formula & symmetry & system & theory & remark & density of states within about 0.4 eV of the Fermi level [states/eV per atom] \\
\hline
trigonal YbRh₆P₄ & P3 & S substitutional on P (9-fold site), 1 of 12 replaced & r²SCAN & doubtful & 1.686 \\